First-principles data

- K3NaH4 (Pm-3m): r2SCAN+D3(BJ) (remark: doubtful: the cell and its end members may not have kept one structure) mixing energy relative to KH and NaH in the Fm-3m structure 39.44 meV per atom